Within r²SCAN, monoclinic La4Cu3MoO12 (100) [P21/m] (top layer O, then Cu, MoO4 and 2 O) is found to have an energy of filled surface states above the top of the valence band of 0.25 eV and a tensile surface stress τ averaged over in-plane directions of 0.9 N/m. Within r²SCAN+U, the (110) surface of MnCrGeO6 [P42nm] (ending in 3 O over Mn2Cr2Ge2O6) is found to have an energy of filled surface states above the top of the valence band of 0.14 eV and a tensile surface stress τ averaged over in-plane directions of 1.4 N/m. ReO3-type iron(III) fluoride (111) [Pm-3m] (top layer a half layer of F, then Fe) was studied in r²SCAN+U, where its energy of filled surface states above the top of the valence band equals 1.78 eV and its tensile surface stress τ averaged over in-plane directions equals 0.2 N/m. Within r²SCAN, orthorhombic ZnGaON (100) [Pca21] (top layer ZnGaON, then ZnGaON) is found to have an energy of filled surface states above the top of the valence band of 0.24 eV and a tensile surface stress τ averaged over in-plane directions of -1.4 N/m. A (013)-oriented surface of orthorhombic Hg(NO3)I (mercury(II) iodide nitrate) [Pnma] (top layer a half layer of I, then a half layer of O, a half layer of O, a half layer of N, a half layer of O, a half layer of Hg, a half layer of Hg, a half layer of O, a half layer of N, a half layer of O, a half layer of O, a half layer of I and I) was studied in r²SCAN+rVV10, where its energy of filled surface states above the top of the valence band equals 0.54 eV and its tensile surface stress τ averaged over in-plane directions equals -0.1 N/m. monoclinic Sr5CaO6 (131) [C2/m] (top layer Sr5CaO6, then Sr5CaO6) was studied in r²SCAN, where its energy of filled surface states above the top of the valence band equals 0.24 eV, its offset of the empty surface band minimum below the bulk CBM equals 0.57 eV and its tensile surface stress τ averaged over in-plane directions equals 1.7 N/m. Within r²SCAN, the (210) surface of Na3OCl [Pm-3m] (ending in half a plane of NaCl over Na2O) is found to have an energy of filled surface states above the top of the valence band of 0.99 eV, an offset of the empty surface band minimum below the bulk CBM of 0.12 eV and a tensile surface stress τ averaged over in-plane directions of 0.3 N/m. Within r²SCAN, the (10-1) surface of LiSrBO3 [P21/c] (ending in LiO over O) is found to have an energy of filled surface states above the top of the valence band of 0.18 eV, an offset of the empty surface band minimum below the bulk CBM of 0.69 eV and a tensile surface stress τ averaged over in-plane directions of 0.2 N/m. Within r²SCAN, triclinic Sr3Ga4O9 (001) [P-1] (top layer GaO, then O) is found to have an energy of filled surface states above the top of the valence band of 0.59 eV and a tensile surface stress τ averaged over in-plane directions of 0.5 N/m. The (101) surface of RbZn4(BO3)3 [P2/c] (ending in 2 O over Zn and B) was studied in r²SCAN, where its energy of filled surface states above the top of the valence band equals 0.22 eV and its tensile surface stress τ averaged over in-plane directions equals -0.3 N/m. CrVO4-type indium phosphate (112) (top layer O, then O and O) was studied in r²SCAN, where its energy of filled surface states above the top of the valence band equals 0.17 eV and its tensile surface stress τ averaged over in-plane directions equals 0.3 N/m. orthorhombic KNOF2 (001) [Pnma] (top layer O, then N, 2 F, K and O) was studied in r²SCAN, where its energy of filled surface states above the top of the valence band equals 0.18 eV and its tensile surface stress τ averaged over in-plane directions equals -0.1 N/m. orthorhombic LaSb3O9 (110) [Cmcm] (top layer a half layer of O, then a half layer of Sb, a half layer of O and 2 O) was studied in r²SCAN, where its energy of filled surface states above the top of the valence band equals 0.65 eV and its tensile surface stress τ averaged over in-plane directions equals -0.3 N/m. A (110)-oriented surface of eulytite (bismuth orthosilicate) (top layer a half layer of O, then a half layer of Bi, a half layer of O, Si, 2 O, Bi, O, O, Si, O, O, Bi, 2 O, Si and 2 O) was studied in r²SCAN, where its energy of filled surface states above the top of the valence band equals 0.11 eV, its offset of the empty surface band minimum below the bulk CBM equals 1.21 eV and its tensile surface stress τ averaged over in-plane directions equals 0.0 N/m. Within r²SCAN, a (120)-oriented surface of orthorhombic BaNb2O6 (barium metaniobate) [Pbam] (top layer a half layer of BaO2, then O) is found to have an energy of filled surface states above the top of the valence band of 0.22 eV and a tensile surface stress τ averaged over in-plane directions of 1.2 N/m. Within r²SCAN, palmierite-type Ba3Nb2O8 (10-11) (top layer a half layer of Ba, then Ba and O) is found to have an energy of filled surface states above the top of the valence band of 0.26 eV and a tensile surface stress τ averaged over in-plane directions of 0.1 N/m.